| Crystal | Space group | Theory | Result |
|---|---|---|---|
| orthorhombic AcPS | Pnma, no. 62 | r2SCAN+rVV10 | average QTAIM charge of Ac 1.98 e; average QTAIM charge of P -0.61 e; average QTAIM charge of S -1.37 e |
| monoclinic Ca5Sn3Br | C2/m, no. 12 | r2SCAN meta-GGA | average QTAIM charge of Ca 1.37 e; average QTAIM charge of Sn -1.97 e; average QTAIM charge of Br -0.93 e |
| monoclinic Ca3Ni4Ge2 | C2/m, no. 12 | r2SCAN meta-GGA | average QTAIM charge of Ca 1.34 e; average QTAIM charge of Ni -0.67 e; average QTAIM charge of Ge -0.67 e |
| tetragonal LaRu2Sn2 | I4/mmm, no. 139 | r2SCAN meta-GGA | average QTAIM charge of La 1.62 e; average QTAIM charge of Ru -0.76 e; average QTAIM charge of Sn -0.05 e |
| tavorite LiMn(PO4)(OH) | - | r2SCAN+U | average QTAIM charge of Li 0.91 e; average QTAIM charge of Mn 1.93 e; average QTAIM charge of H 0.63 e; average QTAIM charge of P 3.88 e; average QTAIM charge of O -1.47 e |
| LiEu4(CN2)3I3 | P63/mmc | r2SCAN meta-GGA | average QTAIM charge of Li 0.90 e; average QTAIM charge of Eu 1.57 e; average QTAIM charge of C 1.69 e; average QTAIM charge of N -1.63 e; average QTAIM charge of I -0.82 e |
| tetragonal ScVGe | I4/mmm, no. 139 | r2SCAN meta-GGA | average QTAIM charge of Sc 1.53 e; average QTAIM charge of V 0.42 e; average QTAIM charge of Ge -1.94 e |
| tetragonal La2MgNi3Ga4 | P-4m2, no. 115 | r2SCAN meta-GGA | average QTAIM charge of La 1.48 e; average QTAIM charge of Mg 1.48 e; average QTAIM charge of Ni -0.75 e; average QTAIM charge of Ga -0.54 e |
| orthorhombic ScRhPtAu | Pmmm, no. 47 | r2SCAN meta-GGA | average QTAIM charge of Sc 1.68 e; average QTAIM charge of Rh -0.37 e; average QTAIM charge of Pt -0.75 e; average QTAIM charge of Au -0.56 e |
| orthorhombic Pr(ClO3)3·2H2O | P212121, no. 19 | r2SCAN+rVV10 | average QTAIM charge of Pr 2.41 e; average QTAIM charge of H 0.64 e; average QTAIM charge of Cl 2.24 e; average QTAIM charge of O -1.06 e |
| orthorhombic SrRhIr | Imma, no. 74 | r2SCAN meta-GGA | average QTAIM charge of Sr 1.31 e; average QTAIM charge of Rh -0.54 e; average QTAIM charge of Ir -0.77 e |
| Nb2Mo3 | I4/mmm | r2SCAN meta-GGA | average QTAIM charge of Nb 0.60 e; average QTAIM charge of Mo -0.40 e |
| hexagonal Sr2Ca6La | P-6m2, no. 187 | r2SCAN meta-GGA | average QTAIM charge of La -1.09 e |
| orthorhombic Fe2NiPt6 | Fmmm, no. 69 | r2SCAN meta-GGA | average QTAIM charge of Fe 0.97 e; average QTAIM charge of Ni 0.35 e; average QTAIM charge of Pt -0.38 e |
| rhombohedral NaInI2 | R3m, no. 160 | r2SCAN+rVV10 | average QTAIM charge of Na 0.86 e; average QTAIM charge of In 0.64 e; average QTAIM charge of I -0.75 e |
| monoclinic BiPaS4 | P2/m, no. 10 | r2SCAN+rVV10 | average QTAIM charge of Bi 1.39 e; average QTAIM charge of Pa 2.33 e; average QTAIM charge of S -0.93 e |
| monoclinic Ba2Sr4Ca | C2/m, no. 12 | r2SCAN meta-GGA | average QTAIM charge of Ba 0.22 e; average QTAIM charge of Sr 0.09 e; average QTAIM charge of Ca -0.81 e |
| monoclinic Y4GeBi2Se | P2/m, no. 10 | r2SCAN+rVV10 | average QTAIM charge of Y 1.72 e; average QTAIM charge of Ge -2.07 e; average QTAIM charge of Bi -1.65 e; average QTAIM charge of Se -1.51 e |
| orthorhombic Ca2Au4Zn5 | Fmmm, no. 69 | r2SCAN meta-GGA | average QTAIM charge of Ca 1.45 e; average QTAIM charge of Au -0.96 e; average QTAIM charge of Zn 0.19 e |
| orthorhombic Ti3AlB4 | Pmmm, no. 47 | r2SCAN meta-GGA | average QTAIM charge of Ti 1.38 e; average QTAIM charge of Al 0.32 e; average QTAIM charge of B -1.12 e |
| monoclinic GeNb2O6 | Cc, no. 9 | r2SCAN meta-GGA | average QTAIM charge of Ge 1.43 e; average QTAIM charge of Nb 2.87 e; average QTAIM charge of O -1.20 e |
| rhombohedral PbTa4O11 | R32, no. 155 | r2SCAN meta-GGA | average QTAIM charge of Pb 1.53 e; average QTAIM charge of Ta 3.06 e; average QTAIM charge of O -1.25 e |
| Sr5Mo2N7 | P-1 | r2SCAN meta-GGA | average QTAIM charge of Sr 1.50 e; average QTAIM charge of Mo 1.92 e; average QTAIM charge of N -1.62 e |
| Ni3CuBe2 | P4/mmm | r2SCAN meta-GGA | average QTAIM charge of Ni -1.05 e; average QTAIM charge of Cu 0.03 e; average QTAIM charge of Be 1.56 e |